Crystal & Space group & System & Method & Result \\
\hline
Ga4B2N3As3 & Cm, monoclinic & - & PET-MAD-S 1.6 (machine-learned potential) & formation energy 0.0 eV/atom \\
Nb2TiVO8 & Cm, monoclinic & -0.8% isotropic strain within the (001) plane & DFT (PBEsol) & mean atomic volume 12 A^3/atom \\